Calculated properties

## silicon (100) surface in the 2×1 reconstruction with one bromine atom bonded to each dimer atom, reacted AlMe2Cl (split into CH3AlBrCl (with Br from the slab, with no bond to the surface) and CH3 (on Si)), at a coverage of 0.85/nm²
r2SCAN on r2SCAN+rVV10 geometries results
remark: other products may be lower
vacuum-level shift upon adsorption (vs. the adsorbate-free surface): 0.42 eV

## α-quartz GeO2 in P3121, N on O's site next to interstitial H, charge +1, spin 1/2, about C1 symmetry, nucleus: O with 2 Ge at 1.73 to 1.75 Å, 2.73 Å from the atom with the most spin
HSE06 results
p-orbital spin population in the atom's PAW sphere: 0.024 electrons